First-principles data

HSE gives AlInO2 (P63/mmc) (remark: doubtful: it includes the strain energy of another functional's geometry) a formation energy of -2.3 eV per atom.

DFT-LDA predicts that Ga2Pt2ScZn2 (R-3m) (remark: doubtful: it includes the strain energy of another functional's geometry) has a formation energy of -0.7 eV per atom.